Calculated properties

crystal	system	functional	paramagnetic band gap from DMFT on the frontier bands [eV]	long-lived local moment from DMFT on the frontier bands [μB]
zircon-type CrO4Y	bands: r2scan, kelvin: 600	r2SCAN+DMFT on the frontier bands at 600 K, paramagnetic	2.7	1